FeCl2(10-14), reaction Fe* + Cl* + Hhfac(g) → Fe(hfac)* + HCl(g) at a top Fe atom (originally bonded to 5 Cl), 1.50 nm² cell; rev-vdW-DF2//r2SCAN+rVV10 (remark: not checked against measurements; its electronic state is in doubt); reaction energy ΔE for taking up the ligand 0.39 eV
monoclinic ZrO2, Ge substitutional on Zr adjacent to an Y substitutional on Zr (GeZr–YZr), charge -1, atom: Ge with 6 O at 1.85 to 2.11 Å, part of the defect; r2SCAN ΔSCF (remark: such values missed their lab check); Ge 2p core-level shift with respect to Ge_Zr in the 0 charge state -0.23 eV; initial-state term of ΔEB(Ge 2p) (reference: Ge on the Zr site, defect charge 0) -0.25 eV; final-state contribution to the Ge 2p core-level shift relative to Ge on the Zr site in charge state 0 0.02 eV
hexagonal GaN, Li substitutional on Ga adjacent to a Mg substitutional on Ga (LiGa–MgGa), in its lowest form at each charge; HSE (remark: the pair may not be bound; not checked against measurements); ε(-2/-3) − Ev 1.99 eV; dε(-2/-3)/dP, referenced to the VBM 2 meV/GPa; ∂(E_CBM − ε(-2/-3))/∂P 36 meV/GPa
IrCp(CO)2 adsorbed on Ir(111) precovered with 7.4 O per nm², 1.61 nm² cell; r2SCAN+rVV10//rev-vdW-DF2 (remark: the same calculation in rev-vdW-DF2 missed its lab check on clean surfaces; an adsorbate's ring lies on the surface, and has nearly left its metal; it binds differently on the clean surface); ΔE_ads relative to the clean surface (positive = weaker adsorption) 1.20 eV
t-HfO2 (space group P42/nmc) with 3.12% Sr on cation sites, 1.56% compensating V_O and 1.56% uncompensated V_O, each per O site, stress-free, one quasi-random Hf31SrO62 cell; r2SCAN+rVV10 (remark: this method missed its lab check; the tetragonal cell is distorted, and is tetragonal only on average); average clamped static dielectric constant 27.8; smallest principal static relative permittivity, strain-clamped 21.2; middle principal static relative permittivity at fixed strain 29.8; maximum principal static dielectric constant, strain-clamped 32.3
nickel segregated at the Mo(110)∥TiN(001) coincidence interface, one solute atom per 0.84 nm², matched at 12:10 surface cells, rotated by 26.2°, TiN strained by -1.9% and -4.1%; RPBE (remark: the same calculation in r2SCAN missed its lab check; an idealized interface, with no sites tried inside the TiN; the fracture surfaces are metastable); Rice-Wang change in cleavage work per impurity atom (negative when embrittling), impurity left on the Mo side of the cleaved interface -0.43 eV
product complex for the gas-phase ligand-exchange reaction MoO2F2 + SiH(CH3)3 → MoH(O)2F + SiF(CH3)3, singlet; r2SCAN-D4//ωB97X-D3(BJ) (remark: not checked against measurements); H − H(separated reactants) at 298 K -55.7 kJ mol⁻¹
S substituting for Cu at the coincidence interface of Al-terminated θ-CuAl2(001) with N-terminated WC-type TaN(0001), substituting for Cu 2.6 Å from the interface plane, one solute atom per 1.08 nm², matched at 3:15 surface cells, rotated by 15°, TaN strained by 0.1% and -3.7%; r²SCAN (remark: not checked against measurements; an idealized interface, with no sites tried inside the TaN); segregation energy from its most stable form, off the lattice sites beside an empty Cu site, in bulk CuAl2 (negative if bound) -1.55 eV
reaction Al(N(CH3)2)2(acac)* → Al(N(CH3)2)2* + acac* on Al/Cu-terminated η2-CuAl(001) (axes b < c < a), acac: acetylacetonate; harmonic transition-state theory on rev-vdW-DF2 (remark: this method missed its lab check on barriers; no saddle, and the path may rise further); base-10 logarithm of the forward reaction rate constant in s⁻¹ at 200 °C -0.3; base-10 logarithm of the forward reaction rate constant in s⁻¹ at 300 °C 2.2; base-10 logarithm of the forward reaction rate constant in s⁻¹ at 400 °C 3.9; log10 of the backward rate constant in site⁻¹ s⁻¹ at 300 °C and unit coverages 2.6; log10 of the reaction probability per gas-surface collision at 300 °C 0.0
bare In0.5Ga0.5As(110), etch step *Ga + *AsH2 + HF(g) → *Ga-F + AsH3(g) (HF turning AsH2 into AsH3, with its F going to Ga; once the site has reacted with 2 HF), 1.46 nm² cell; r2SCAN+rVV10 (remark: not checked against measurements; a higher saddle may lie on the way; the alloy is an ordered stand-in; the saddle covers only a later part of the step); barrier height ΔE‡ above the adsorbed pre-reaction complex 0.42 eV; transition state energy ETS referenced to the free reactants -0.13 eV
InP (space group F-43m), interstitial Li at the In core of the perfect 60° dislocation, Burgers vector 1/2⟨110⟩, line along ⟨110⟩, glide plane (111), core structure: glide set, with a 5/7 ring and a single period, one defect per 16.7 Å of line; r²SCAN (remark: this method missed its lab check in Si; only the best place tried, as it's hardly bound or is repelled; includes the potential of a charged line, which depends on the cell); segregation energy to the dislocation for charge state +1, sign chosen so that positive means attraction -0.01 eV
α-cristobalite SiO2(101) surface with 4.9 single silanol groups per nm², C atom (in C12H29O4Zr; bonded to H, O and 2 C; C-O 1.40 Å, C-C 1.52 Å; one of 3 alike) of reacted Zr(OiPr)4 (turned into C12H29O4Zr (with H from the slab, on O)), coverage 0.61 per nm²; r2SCAN ΔSCF on r2SCAN+rVV10 geometries (remark: not checked against measurements; other products may be lower); core-level C 1s binding-energy shift (relative to C bonded to H, O and 2 C in gaseous Zr(OiPr)4) -0.36 eV; initial-state part of the C 1s shift (relative to C bonded to H, O and 2 C in gaseous Zr(OiPr)4) 0.18 eV; final-state (screening) part of the C 1s shift (relative to C bonded to H, O and 2 C in gaseous Zr(OiPr)4) -0.54 eV